First-principles data

AlIn5N6 (P-4m2) by PBEsol => volume 14.5 Å³ per atom